Calculations on an O atom (bonded to 1 In, 1 Ga and 2 Zn at 1.84 to 2.23 Å) in amorphous InGaZnO4 with a low mass density of 5.53 g cm⁻³ (defect-free, quenched sample 2) with LAK on r2SCAN geometries (remark: such values missed their lab check; a learned potential made the glass) yield a ¹⁷O NMR quadrupolar coupling parameter C_Q of 1.86 MHz.